Calculated properties

Ga-doped, O-deficient tetragonal Hf0.5Zr0.5O2 (P42/nmc) with Ga on 6.25% of cation sites and compensating vacancies on 1.56% of O sites, epitaxial constraint: polar phase (001), biaxial strain +1%, orientation of lowest energy for this phase, 1 SQS, Hf15Zr15Ga2O63 by r2SCAN+rVV10 (remark: the tetragonal cell is distorted, and is tetragonal only on average; the atoms moved further after the cell was relaxed, which leaves some stress) => average dynamical charge of Ga, Born (transverse) 3.38 e, average dynamical charge of Hf, Born (transverse) 5.15 e, average dynamical charge of Zr, Born (transverse) 5.30 e, average dynamical charge of O, Born (transverse) -2.60 e
vacancy-compensated Ga-doped ZrO2 (monoclinic, P21/c) with 6.25% Ga on cation sites and 1.56% vacancies on O sites, epitaxial constraint: polar phase (001), biaxial strain 0%, orientation of lowest energy for this phase, 1 SQS, Zr30Ga2O63 by r2SCAN+rVV10 => average dynamical charge of Ga, Born (transverse) 3.51 e, average dynamical charge of Zr, Born (transverse) 5.26 e, average dynamical charge of O, Born (transverse) -2.62 e